Calculated properties

rVV10 run on V2CS2 [P-3m1] finished: elastic constant C33 = 74.88 GPa, elastic constant C44 = 18.58 GPa, Poisson's ratio (Hill average) = 0.238